pair of neutral Ti and Cu atoms in vacuum, lowest potential curve found, separated-atom asymptote set to zero by scalar-relativistic MP2 (remark: not checked against measurements) → interaction energy (0.5 Å apart) 1116.2 eV, interaction energy (0.6 Å apart) 576.8 eV, interaction energy (0.7 Å apart) 321.0 eV, interaction energy (0.8 Å apart) 190.4 eV, interaction energy (0.9 Å apart) 116.9 eV, interaction energy (1 Å apart) 71.93 eV